DFT results

crystal; symmetry; method; remark; calculated band gap [eV]
cerium terbium selenide CeTbSe3; Fddd; HSE06; 4f levels left out; 2.18